{"compound": "Cu + Ge system (two neutral atoms in free space)", "system": "lowest electronic state found, relative to the separate atoms", "method": "scalar-relativistic ωB97M-V", "remark": "not checked against measurements", "interaction energy (0.25 Å apart) [eV]": 9544.0, "interaction energy (0.3 Å apart) [eV]": 6258.7, "interaction energy (0.35 Å apart) [eV]": 4196.7, "interaction energy (0.4 Å apart) [eV]": 2835.0, "interaction energy (0.45 Å apart) [eV]": 1985.8, "interaction energy (0.5 Å apart) [eV]": 1441.3}
{"compound": "single Sn atom on freestanding 1T-SnS2 monolayer with one S vacancy in the top S layer", "method": "RPBE on r2SCAN+rVV10 geometries", "remark": "the same calculation in r2SCAN+rVV10 missed its lab check; a site away from the opening is lower", "binding energy (at its deepest site, against the free atom, positive if bound) [eV]": 2.79, "energy relative to an adatom on the pristine sheet (at its deepest site) [eV]": -0.85}